Computed values

formula; space group; theory; net magnetic moment [μB per atom]
sodium oxide NaO3; Imm2, #44; r²SCAN; 0.00
CsNiScS3; P21/m; r2SCAN+rVV10; 0.00
AuF5; C2/c; r2SCAN+rVV10; 0.08
CoNi4Rh2Ir intermetallic; P2/m, #10; r²SCAN; 0.89
TlZn2PuCl8; R-3; r2SCAN+U; 0.42
plutonium bromide Pu2Br5; P21/m, #11; r2SCAN+rVV10; 1.57
barium rhodium fluoride BaRhF6; R-3m, #166; r²SCAN; 0.12
potassium titanium chloride KTiCl4; C2/c, #15; r2SCAN+U+rVV10; 0.17
strontium iron phosphide SrFe2P2; I4/mmm, #139; r²SCAN; 0.00
CeCuAl intermetallic; P-62m, #189; r²SCAN; 0.00
Fe8Si2B3; Pmmn; r²SCAN; 1.31
PbOsO3; Fd-3m; r²SCAN; 0.00